Relaxed structures from a DFT study of In on B's site at the P core of the 30° Shockley partial in BP (F-43m)

They can include metastable forms and reference structures, such as a clean host or a free molecule. Learned potentials proposed many of the starting structures, and made any amorphous part.

The defect in the dipole's cell (B287InP288), relaxed in r2SCAN:
576
Lattice="17.1489 -15.7539 0.7958 16.2748 15.7539 -0.6512 0 0 12.8304" pbc="T T T"
P 10.04 7.591 -0.245
B 11.899 8.223 -0.153
B 22.996 8.184 -0.196
P 13.775 4.908 -0.101
P 19.337 4.908 -0.082
B 15.628 5.56 -0.08
B 21.174 5.569 -0.124
P 15.61 7.524 -0.093
P 21.157 7.522 -0.134
B 17.462 8.173 -0.089
P 17.465 10.135 -0.067
P 11.906 10.187 -0.135
B 13.776 10.819 -0.075
B 19.314 10.781 -0.085
P 17.551 2.288 -0.012
B 13.83 2.941 -0.046
B 19.382 2.949 -0.038
P 19.333 12.74 -0.032
P 13.818 12.781 -0.012
B 15.689 13.433 0.013
P 15.797 -0.335 0.087
B 12.135 0.304 0.079
B 17.625 0.324 0.067
B 10.373 -2.359 0.241
B 21.469 -2.275 0.212
P 10.343 -0.387 0.151
P 23.414 -5.533 0.359
B 8.579 -5.031 0.378
B 25.289 -4.856 0.449
P 8.581 -3.119 0.373
P 25.293 -2.854 0.407
P 6.721 -5.636 0.469
B 4.896 -2.377 0.583
B 27.21 -2.248 0.729
P 4.933 -0.397 0.718
B 3.16 0.324 0.793
P 32.96 -0.335 0.927
B 31.146 0.337 0.97
P 3.304 2.31 0.984
B 5.178 2.94 1.034
P 27.365 -0.28 1.089
P 5.293 4.928 1.089
B 27.597 3.024 1.228
P 27.618 4.964 1.257
B 7.165 5.634 1.28
B 9.072 8.23 1.327
P 25.767 2.396 1.411
P 10.971 4.907 1.433
B 23.935 5.605 1.374
P 23.925 7.544 1.381
B 22.143 2.966 1.505
P 16.564 4.905 1.533
P 22.107 4.924 1.466
B 12.833 5.565 1.485
B 18.408 5.559 1.522
P 12.82 7.54 1.467
P 18.388 7.518 1.511
B 14.682 8.184 1.508
B 20.233 8.169 1.482
P 20.231 10.122 1.499
P 14.691 10.152 1.53
B 16.551 10.799 1.547
P 7.679 -0.544 1.603
B 20.407 0.335 1.643
P 14.776 2.284 1.587
P 20.32 2.297 1.566
B 11.096 2.923 1.552
B 16.615 2.942 1.58
P 16.587 12.764 1.605
B 18.442 13.418 1.598
B 16.812 -12.771 1.747
P 13.035 -0.35 1.718
P 18.578 -0.329 1.673
P 24.075 -0.272 1.668
B 14.863 0.32 1.684
P 9.345 2.111 1.707
P 14.959 -13.433 1.753
P 16.861 -10.807 1.805
B 18.721 -10.153 1.821
P 18.741 -8.185 1.846
B 15.034 -7.532 1.843
P 15.022 -5.573 1.832
B 16.865 -4.914 1.821
P 16.825 -2.952 1.776
B 13.117 -2.313 1.791
B 18.667 -2.292 1.773
B 9.436 0.195 1.788
B 13.184 -10.142 1.853
P 13.19 -8.19 1.871
B 20.603 -7.53 1.886
P 20.599 -5.559 1.87
B 11.323 -4.948 1.887
B 22.458 -4.89 1.931
P 11.295 -2.992 1.853
P 22.429 -2.92 1.864
B 24.282 -2.227 1.922
B 9.498 -7.568 1.968
P 9.492 -5.627 1.975
B 7.649 -2.443 1.966
B 25.762 0.537 1.986
P 24.332 -8.155 2.058
P 26.234 -5.536 2.099
B 5.801 -4.993 2.099
P 5.812 -3.052 2.133
B 28.119 -4.912 2.254
P 28.154 -2.942 2.322
B 6.025 0.285 2.276
B 30.056 -2.309 2.396
P 2.254 -0.349 2.378
B 0.439 0.331 2.422
P 30.241 -0.331 2.56
B 28.463 0.34 2.636
P 6.212 2.249 2.617
P 28.509 2.333 2.776
P 8.144 4.874 2.903
B 26.698 5.614 2.882
B 8.162 2.852 3.018
B 24.839 3.115 2.977
P 24.84 5.013 2.973
B 10.013 5.556 2.998
P 10.008 7.548 2.963
B 23.003 8.174 3.013
P 23.057 2.334 3.113
P 13.779 4.908 3.112
P 19.342 4.907 3.125
B 15.631 5.562 3.129
B 21.18 5.567 3.082
P 15.612 7.526 3.115
P 21.16 7.52 3.074
B 11.88 8.195 3.056
B 17.465 8.177 3.119
P 17.471 10.14 3.139
P 11.892 10.172 3.076
B 13.767 10.81 3.136
B 19.324 10.789 3.121
B 23.091 0.357 3.219
P 12.026 2.275 3.18
P 17.557 2.288 3.195
B 13.855 2.94 3.186
B 19.389 2.947 3.168
P 13.807 12.777 3.201
P 19.356 12.753 3.171
B 15.678 13.429 3.226
P 17.699 -13.437 3.348
P 15.813 -0.335 3.292
P 21.304 -0.313 3.282
B 12.089 0.301 3.319
B 17.644 0.325 3.271
B 14.068 -12.762 3.385
B 19.557 -12.775 3.378
P 14.098 -10.803 3.437
P 19.639 -10.808 3.428
B 15.946 -10.148 3.419
P 15.959 -8.186 3.442
B 17.811 -7.531 3.446
P 17.801 -5.567 3.434
B 14.092 -4.923 3.437
P 14.055 -2.964 3.396
P 19.613 -2.946 3.402
B 15.887 -2.299 3.369
B 21.457 -2.274 3.424
P 10.267 -0.433 3.42
B 21.518 -10.164 3.483
P 10.427 -8.204 3.548
P 21.54 -8.181 3.508
B 12.267 -7.542 3.487
P 12.256 -5.59 3.48
B 19.653 -4.91 3.455
B 10.369 -2.369 3.478
B 23.403 -7.498 3.616
P 23.413 -5.524 3.577
B 8.555 -4.97 3.593
P 8.544 -3.01 3.594
P 25.305 -2.865 3.61
P 6.719 -5.633 3.68
B 25.293 -4.859 3.657
B 4.938 -2.358 3.779
B 27.234 -2.26 3.92
P 5.074 -0.378 3.887
B 25.798 0.533 3.874
B 3.242 0.319 3.964
P 27.475 -0.294 4.189
P 32.935 -0.338 4.157
B 31.117 0.335 4.205
P 3.365 2.302 4.152
B 5.267 2.942 4.219
P 5.308 4.919 4.296
B 27.61 3.03 4.406
P 25.79 2.391 4.476
P 27.622 4.967 4.456
B 7.191 5.553 4.457
B 9.069 8.219 4.533
P 10.963 4.897 4.638
B 23.935 5.606 4.608
P 23.925 7.543 4.605
P 9.121 2.229 4.692
B 11.004 2.92 4.712
B 22.14 2.968 4.723
P 16.567 4.906 4.741
P 22.105 4.925 4.683
B 12.828 5.559 4.693
B 18.41 5.56 4.729
P 12.816 7.532 4.674
P 18.389 7.518 4.718
B 14.68 8.18 4.714
B 20.232 8.168 4.689
P 14.691 10.148 4.736
P 20.229 10.121 4.708
P 24.18 -0.265 4.765
P 14.793 2.285 4.799
P 20.318 2.297 4.781
B 16.626 2.943 4.792
B 16.553 10.798 4.752
P 16.592 12.763 4.808
B 18.451 13.42 4.798
P 13.058 -0.35 4.912
P 18.569 -0.33 4.898
B 14.878 0.32 4.882
B 20.391 0.335 4.873
P 14.949 -13.434 4.971
B 16.801 -12.77 4.963
P 16.858 -10.806 5.015
B 18.72 -10.149 5.032
P 15.022 -5.573 5.041
B 16.865 -4.914 5.03
P 16.824 -2.952 4.985
B 13.123 -2.315 4.996
B 18.665 -2.293 4.983
B 9.282 0.266 4.998
B 13.186 -10.14 5.057
P 13.192 -8.189 5.078
P 18.74 -8.182 5.055
B 15.034 -7.531 5.05
B 20.604 -7.529 5.095
P 20.602 -5.555 5.078
B 11.329 -4.957 5.095
B 22.462 -4.879 5.14
P 11.304 -3.006 5.062
P 22.438 -2.908 5.07
B 24.305 -2.219 5.114
P 24.351 -8.201 5.235
B 9.499 -7.57 5.165
P 9.495 -5.631 5.165
P 26.229 -5.541 5.307
B 5.795 -4.993 5.309
B 7.624 -2.438 5.265
P 5.798 -3.052 5.354
B 28.11 -4.912 5.466
P 28.143 -2.936 5.538
B 30.038 -2.307 5.61
P 2.289 -0.346 5.558
B 0.472 0.33 5.607
B 5.912 0.309 5.551
P 7.614 -0.546 5.668
P 30.152 -0.323 5.794
P 6.186 2.27 5.843
B 28.31 0.363 5.874
P 28.461 2.339 5.988
P 8.129 4.877 6.115
B 26.704 5.604 6.089
B 8.124 2.876 6.169
B 24.901 2.962 6.177
P 24.873 4.932 6.176
B 10.006 5.552 6.203
P 10.005 7.542 6.169
B 22.997 8.183 6.219
P 23.083 2.315 6.315
P 13.777 4.908 6.316
P 19.34 4.908 6.333
B 15.63 5.561 6.335
B 21.175 5.569 6.291
P 15.61 7.525 6.322
P 21.158 7.521 6.281
B 11.879 8.191 6.261
B 17.463 8.175 6.326
P 17.467 10.137 6.347
P 11.893 10.167 6.28
B 13.768 10.808 6.339
B 19.317 10.785 6.329
B 23.226 0.362 6.4
P 11.982 2.275 6.353
P 17.561 2.288 6.404
B 13.831 2.943 6.372
B 19.388 2.949 6.377
P 19.339 12.748 6.38
P 13.812 12.774 6.402
B 15.685 13.429 6.426
P 17.724 -13.439 6.539
P 15.801 -0.337 6.504
P 21.376 -0.312 6.47
B 12.132 0.309 6.496
B 17.628 0.324 6.483
B 14.039 -12.768 6.594
B 19.598 -12.779 6.56
P 14.088 -10.805 6.645
P 19.648 -10.811 6.628
B 15.94 -10.149 6.626
P 15.956 -8.186 6.649
P 17.801 -5.565 6.641
B 14.089 -4.925 6.646
P 14.053 -2.965 6.605
P 19.618 -2.941 6.607
B 15.885 -2.3 6.578
B 21.467 -2.27 6.628
P 10.339 -0.379 6.569
B 21.524 -10.168 6.688
P 21.543 -8.188 6.711
B 12.266 -7.548 6.695
B 17.809 -7.528 6.653
P 12.255 -5.599 6.688
B 19.655 -4.907 6.661
B 10.372 -2.358 6.662
P 10.423 -8.204 6.755
B 23.414 -7.531 6.805
P 23.416 -5.539 6.774
B 8.58 -5.034 6.795
P 8.582 -3.123 6.792
P 25.292 -2.855 6.822
P 6.721 -5.637 6.883
B 25.289 -4.858 6.864
B 4.904 -2.356 6.987
B 27.209 -2.25 7.144
P 4.952 -0.359 7.117
B 3.168 0.328 7.2
P 32.957 -0.338 7.338
B 31.143 0.336 7.382
P 3.348 2.308 7.365
B 5.254 2.95 7.436
P 27.364 -0.281 7.504
P 5.301 4.924 7.512
B 27.596 3.024 7.644
P 27.618 4.964 7.673
B 7.184 5.56 7.668
B 9.069 8.218 7.737
P 9.14 2.241 7.818
P 25.767 2.396 7.827
P 10.966 4.903 7.84
B 23.936 5.605 7.789
P 23.925 7.543 7.796
B 11.011 2.93 7.908
B 22.145 2.967 7.922
P 16.566 4.905 7.947
P 22.107 4.924 7.882
B 12.83 5.562 7.899
B 18.409 5.56 7.937
P 12.816 7.534 7.881
P 18.389 7.518 7.925
B 14.679 8.182 7.921
B 20.233 8.169 7.897
P 14.689 10.149 7.944
P 20.231 10.122 7.913
P 7.671 -0.551 8.016
P 14.788 2.285 7.992
P 20.322 2.298 7.982
B 16.623 2.942 7.99
B 16.55 10.798 7.961
P 16.586 12.763 8.018
B 18.441 13.418 8.009
P 13.035 -0.349 8.13
P 18.579 -0.329 8.089
P 24.075 -0.271 8.083
B 9.384 0.28 8.132
B 14.865 0.32 8.097
B 20.408 0.336 8.059
P 14.954 -13.433 8.163
B 16.803 -12.77 8.151
P 16.859 -10.806 8.216
B 18.72 -10.149 8.231
P 15.022 -5.573 8.248
B 16.866 -4.914 8.237
P 16.826 -2.952 8.192
B 13.119 -2.314 8.204
B 18.668 -2.292 8.188
B 13.184 -10.143 8.269
P 13.191 -8.191 8.287
P 18.739 -8.183 8.258
B 15.034 -7.532 8.258
B 20.602 -7.529 8.297
P 20.598 -5.558 8.283
B 11.326 -4.955 8.297
B 22.457 -4.886 8.339
P 11.3 -3.003 8.258
P 22.428 -2.918 8.275
B 24.282 -2.226 8.336
P 24.349 -8.198 8.441
B 9.499 -7.569 8.384
P 9.493 -5.629 8.39
B 7.648 -2.447 8.382
B 25.762 0.538 8.402
P 26.232 -5.543 8.511
B 5.8 -4.992 8.509
P 5.809 -3.052 8.539
B 28.116 -4.917 8.668
P 28.153 -2.945 8.735
B 6.016 0.282 8.694
B 30.054 -2.312 8.81
P 2.249 -0.349 8.782
B 0.436 0.33 8.828
P 30.24 -0.332 8.973
B 28.463 0.34 9.05
P 6.196 2.249 9.032
P 28.509 2.333 9.191
B 8.13 2.869 9.306
P 8.132 4.882 9.316
B 26.699 5.614 9.298
B 24.839 3.115 9.394
P 24.84 5.014 9.388
B 10.009 5.556 9.406
P 10.007 7.548 9.375
B 23.002 8.175 9.427
P 12.014 2.278 9.544
P 23.058 2.335 9.53
P 13.778 4.907 9.52
P 19.342 4.907 9.54
B 15.629 5.561 9.541
B 21.18 5.567 9.498
P 15.611 7.525 9.528
P 21.16 7.521 9.488
B 11.88 8.195 9.469
B 17.463 8.175 9.533
P 11.892 10.172 9.49
B 19.319 10.784 9.535
B 23.091 0.357 9.634
P 17.557 2.288 9.609
B 13.849 2.939 9.564
B 19.389 2.947 9.584
P 17.468 10.136 9.553
B 13.767 10.81 9.55
P 19.347 12.743 9.582
P 13.808 12.777 9.615
B 15.68 13.43 9.639
P 17.695 -13.437 9.738
B 19.549 -12.772 9.75
P 15.813 -0.335 9.706
P 21.304 -0.313 9.697
B 12.078 0.307 9.72
B 17.644 0.325 9.685
B 14.068 -12.762 9.798
P 19.635 -10.806 9.833
B 15.946 -10.148 9.833
P 17.801 -5.567 9.849
P 14.055 -2.963 9.81
P 19.613 -2.946 9.816
B 15.888 -2.298 9.784
B 21.457 -2.275 9.838
P 10.252 -0.421 9.779
P 14.098 -10.803 9.852
B 21.513 -10.157 9.893
P 15.959 -8.186 9.856
P 21.537 -8.178 9.915
B 12.267 -7.542 9.902
B 17.81 -7.53 9.86
P 12.257 -5.591 9.894
B 14.092 -4.923 9.852
B 19.652 -4.91 9.869
B 10.368 -2.364 9.856
P 10.428 -8.204 9.963
B 23.403 -7.501 9.996
P 23.413 -5.525 9.971
B 8.555 -4.969 10.007
P 8.545 -3.009 10.005
P 25.305 -2.864 10.022
P 6.719 -5.632 10.092
B 25.293 -4.858 10.065
B 4.924 -2.379 10.183
B 27.234 -2.26 10.334
P 5.04 -0.414 10.28
B 25.798 0.533 10.29
B 3.223 0.316 10.368
P 3.305 2.308 10.524
P 27.476 -0.294 10.603
P 32.936 -0.337 10.57
B 31.118 0.335 10.618
B 5.163 2.949 10.571
P 5.291 4.93 10.708
P 9.281 2.133 10.817
B 27.613 3.029 10.822
B 7.167 5.631 10.835
P 25.792 2.39 10.892
P 27.623 4.966 10.872
B 9.071 8.233 10.941
P 10.964 4.908 11.046
B 23.934 5.607 11.023
P 23.925 7.545 11.02
B 11.057 2.926 11.089
B 22.139 2.968 11.139
P 22.105 4.925 11.098
B 12.83 5.563 11.105
B 18.408 5.559 11.143
P 12.82 7.538 11.088
P 18.387 7.517 11.132
B 14.683 8.182 11.127
B 20.231 8.168 11.104
P 20.227 10.12 11.123
P 24.181 -0.266 11.18
P 14.779 2.285 11.201
P 20.316 2.297 11.197
B 16.616 2.942 11.201
P 16.564 4.905 11.154
P 14.693 10.15 11.151
B 16.554 10.798 11.167
P 16.593 12.764 11.223
B 18.451 13.418 11.213
P 13.05 -0.348 11.318
P 18.568 -0.329 11.313
B 14.872 0.32 11.292
B 20.39 0.334 11.289
P 14.953 -13.434 11.382
B 16.807 -12.771 11.37
P 16.858 -10.806 11.428
B 18.718 -10.15 11.443
B 16.865 -4.914 11.445
P 16.823 -2.952 11.401
B 13.121 -2.312 11.407
B 18.664 -2.293 11.399
B 9.301 0.232 11.368
B 13.187 -10.14 11.473
P 13.192 -8.188 11.494
P 18.74 -8.183 11.468
B 15.035 -7.531 11.466
B 20.603 -7.526 11.507
P 15.021 -5.573 11.456
P 20.601 -5.555 11.491
B 11.326 -4.95 11.504
B 22.464 -4.885 11.548
P 11.3 -2.995 11.462
P 22.44 -2.912 11.482
B 24.306 -2.22 11.528
P 24.334 -8.155 11.619
B 9.499 -7.569 11.581
P 9.494 -5.629 11.579
P 26.231 -5.532 11.719
B 5.795 -4.994 11.723
B 7.623 -2.43 11.678
P 5.795 -3.054 11.767
B 28.114 -4.906 11.88
B 5.831 0.226 11.947
P 28.145 -2.932 11.952
B 30.04 -2.304 12.025
P 2.284 -0.347 11.973
B 0.469 0.331 12.023
P 7.601 -0.528 12.073
P 30.155 -0.321 12.209
P 5.839 2.155 12.178
B 28.312 0.363 12.289
P 28.465 2.339 12.404
P 8.13 5.198 12.508
B 26.704 5.604 12.504
B 24.902 2.962 12.592
P 24.873 4.933 12.591
B 10.045 5.627 12.613
P 23.083 2.315 12.73
In 8.056 2.84 12.681
B 23.226 0.361 12.815
P 11.987 2.269 12.77
P 21.377 -0.315 12.885
P 17.719 -13.438 12.955
B 14.046 -12.768 13.01
B 19.585 -12.779 12.975
P 19.642 -10.811 13.044
B 15.942 -10.151 13.042
P 14.049 -2.963 13.019
P 19.618 -2.942 13.022
B 15.882 -2.299 12.993
P 14.091 -10.806 13.061
B 21.514 -10.161 13.101
P 15.958 -8.187 13.065
P 21.54 -8.182 13.126
B 12.264 -7.543 13.11
B 17.811 -7.531 13.068
P 12.251 -5.59 13.103
P 17.802 -5.566 13.057
B 14.088 -4.923 13.06
B 19.656 -4.908 13.076
P 10.422 -8.203 13.17
B 23.408 -7.519 13.219
